{"compound": "WCoGe", "space_group": "P-62m", "system": "-2% biaxial strain in the (10-10) plane", "method": "PBEsol", "electronic density of states near the Fermi level (within about 0.2 eV) [states/eV per atom]": 1.226, "highest spin magnetic moment among all atomic sites [Bohr magnetons]": 0.000, "mean in-plane normal stress in the tension-positive convention [GPa]": -6.657}
{"compound": "TaCl2Br2", "space_group": "Cm", "system": "at 3 GPa", "method": "PBE+D3(BJ)", "calculated E_g [eV]": 0.86}